Computed values

With PBEsol, we obtain for ZnO (8 GPa) (remark: doubtful) a direction-averaged optical dielectric constant of 5.408. In the lab, ZnO (2H, P63mc) at ambient pressure shows an electronic permittivity of 3.72.